Compound & Symmetry & Case & Method & Remark & Result & experimental value \\
\hline
orthorhombic YGaAl$_{2}$N$_{4}$ & Pmm2 & - & DD-r²SCANH & - & calculated smallest direct gap 4.179 eV & - \\
rhombohedral Y$_{2}$S$_{3}$ & R-3 & on the lattice of Sc2S3 & hybrid DFT (HSE06) & - & calculated smallest direct gap 3.223 eV & unstrained Y2S3 (monoclinic, P21/m): band gap 2.58 eV \\
rhombohedral K$_{3}$RbBeAs$_{2}$ & R3m & - & mTASK & - & calculated smallest direct gap 3.986 eV & - \\
orthorhombic Cs$_{2}$P$_{2}$SO$_{5}$ & Imm2 & +2% biaxial strain in the (001) plane, other dimensions held & HISS & - & calculated smallest direct gap 6.239 eV & - \\
hexagonal RbAcSe$_{2}$ & P6$_{3}$/mmc & - & DFT (PBEsol) & - & calculated smallest direct gap 2.572 eV & - \\
rhombohedral ordered AlP$_{0.5}$Sb$_{0.5}$ & R3m & +2.4% biaxial strain in the (0001) plane & hybrid DFT (HSE06) & - & calculated smallest direct gap 0.943 eV & - \\
orthorhombic Ga$_{5}$AlP$_{4}$Sb$_{2}$ & Pmm2 & +1.5% biaxial strain in the (001) plane, other dimensions held & hybrid DFT (HSE06) & - & calculated smallest direct gap 1.031 eV; energy relative to the unstrained cell 5.324 meV/atom; mean in-plane stress, positive in tension 2.391 GPa & - \\
tetragonal ordered BeS$_{0.5}$Te$_{0.5}$ & I-42d & +3.6% biaxial strain in the (001) plane & hybrid DFT (HSE06) & - & calculated smallest direct gap 2.647 eV & - \\
SnO & Pca21 & - & HISS & - & calculated smallest direct gap 3.082 eV & SnO (P4/nmm): smallest direct gap 2.27 eV \\
trigonal HfSSe & P3m1 & at 2 GPa & GW (G0W0 from r²SCAN) & - & calculated smallest direct gap 1.995 eV & - \\
ZrRhBi & F-43m & on the lattice of ZrRhSb & BLYP & - & calculated smallest direct gap 1.120 eV & - \\
hexagonal HgSnS$_{2}$ & P6$_{3}$mc & - & PBE0 & - & calculated smallest direct gap 2.279 eV & - \\
tetragonal ordered AgCl$_{0.75}$Br$_{0.25}$ & I-42m & -0.75% uniaxial strain along [001] & HISS & - & calculated smallest direct gap 3.230 eV & - \\
FrLuSe2 & R-3m & +1.6% biaxial strain in the (10-10) plane & hybrid DFT (HSE06) & - & calculated smallest direct gap 2.525 eV & - \\
monoclinic ordered Ge$_{0.125}$Si$_{0.875}$ & Pm & - & DFT (LDA) & - & calculated smallest direct gap 0.295 eV & - \\
orthorhombic Cu$_{2}$SiO$_{3}$ & Imm2 & - & hybrid DFT (HSE06) & doubtful & calculated smallest direct gap 1.450 eV & - \\